With r2SCAN+rVV10, we obtain for Ti(OMe)4 adsorbed on bare Ir(111) (coverage 0.98 per nm², intact) a net Bader charge on the adsorbate of -0.07 e and a work function change on adsorption of -1.41 eV.
With transition-state theory on HSE06-D3(BJ)//r2SCAN+rVV10, we obtain for MoCl5 adsorbed on a full inhibitor layer of ethanethiol (bound by EtSH + OH* → C2H5S* + H2O; 4.5 per nm²), less one molecule per cell, on amorphous Al₂O₃ film surface with an areal OH density of 7.2/nm² (1.11 nm² periodic slab model) (remark: not checked against measurements; one patch of a glass that a learned potential made; the slab has a lower form; with estimated vibrations) a Arrhenius activation energy of molecular desorption (400 °C) of 1.56 eV, a log10 of the rate constant of molecular desorption in s⁻¹ (250 °C) of 3.6, a log10 of the rate constant of molecular desorption in s⁻¹ (400 °C) of 7.0 and a log10 of the rate constant of molecular desorption in s⁻¹ (550 °C) of 9.1.
Calculations on an oxygen divacancy (V_O–V_O) in quartz (SiO₂) (space group P3₂21, No. 154) (most stable configuration of each charge state) with r2SCAN (remark: its two charges lie on unlike sites or axes; not checked against measurements) yield a transition level above valence band (0/-1) of 6.35 eV, a pressure coefficient of the transition level's height above the valence band (0/-1) of 57 meV/GPa and a pressure coefficient of the transition level's depth below the conduction band (0/-1) of 36 meV/GPa.
Calculations on a Ru substitutional on Ga in 3C-GaP (spin state with total moment 2 μB for defect charge -1 and 3 μB for defect charge -2) with r2SCAN (remark: the spin is unsure; such values missed their lab check) yield an emission width at 0 K (hole capture at charge -2) of 0.14 eV.